Relaxed structures from a DFT study of a free-standing (100) film of 6 cation layers cut from rutile (P42/mnm) TiO2; 2×2 cell, with 1 × (O replaced by 2 F) on each face per 54 Å² cell

They can include metastable forms, forms that only their symmetry keeps from distorting, and reference structures, such as a clean host or a free molecule. Many lattices were held, and may come from another functional. Learned potentials proposed many of the starting structures, and made any amorphous part.

A film (4 F, 46 O and 24 Ti atoms), relaxed in r2SCAN+rVV10:
74
Lattice="5.9013 0 0 0 9.1678 0 0 0 28.5" pbc="T T F"
F 0.028 1.439 7.001
O 4.425 3.725 7.606
O 1.526 3.872 7.606
O 1.528 8.444 7.629
O 4.361 8.46 7.62
Ti 0.092 2.969 8.106
Ti 5.895 9.059 8.371
Ti 3.055 4.454 8.559
Ti 2.94 9.112 8.576
O 4.479 1.197 9.247
O 1.428 1.262 9.189
O 4.203 5.787 9.241
F 1.633 5.757 9.346
O 0.023 7.901 9.905
O 0.013 3.3 9.962
O 2.977 3.335 9.981
O 2.927 8.013 10.011
Ti 4.427 6.835 10.618
Ti 1.469 2.284 10.825
Ti 4.449 2.263 10.805
Ti 1.426 6.928 10.879
O 2.95 1.385 11.633
O 5.896 5.999 11.602
O 0.02 1.4 11.665
O 2.943 6.032 11.667
O 1.483 3.725 12.227
O 4.427 3.725 12.236
O 1.464 8.28 12.256
O 4.439 8.312 12.256
Ti 0.006 4.569 13.14
Ti 2.956 4.665 13.052
Ti 2.989 9.127 13.097
Ti 5.882 9.155 13.164
O 1.48 0.978 13.972
O 4.421 0.984 13.963
O 1.473 5.58 13.971
O 4.434 5.573 13.979
O 0.008 3.284 14.521
O 2.946 3.287 14.524
O 2.96 7.85 14.542
O 5.897 7.859 14.557
Ti 1.507 2.274 15.351
Ti 4.375 2.313 15.372
Ti 1.492 6.902 15.426
Ti 4.428 6.852 15.425
O 2.962 1.449 16.246
O 5.889 1.416 16.246
O 0.005 6.001 16.285
O 2.955 6.001 16.281
O 4.444 3.691 16.848
O 1.471 8.318 16.83
O 1.475 3.68 16.881
O 4.426 8.281 16.891
Ti 5.883 0.063 17.592
Ti 2.966 4.532 17.729
Ti 0.002 4.557 17.704
Ti 2.96 9.12 17.876
O 1.455 1.124 18.492
O 1.499 5.619 18.535
O 4.449 1.018 18.597
O 4.436 5.576 18.564
F 0.162 8.048 19.147
O 2.997 3.471 19.27
O 5.865 3.525 19.316
O 2.733 8.07 19.253
Ti 1.466 2.209 19.94
Ti 1.567 6.759 19.945
Ti 4.425 2.16 20.131
Ti 4.503 5.273 20.421
O 0.054 1.546 20.885
O 2.893 1.564 20.89
O 2.937 6.032 20.911
O 0.042 6.175 20.906
F 4.456 3.726 21.499
